DFT results

Within r²SCAN, LuMnZrF9 (P3m1) is found to have a density of 3.75 g/cm3, a formation energy with respect to competing phases of 55 meV/atom and an E_coh of 5.58 eV/atom.
Tl2SrSnTe4 (I-42m) was studied in r2SCAN+rVV10, where its rigidity modulus equals 5 GPa and its Young's modulus E equals 13 GPa.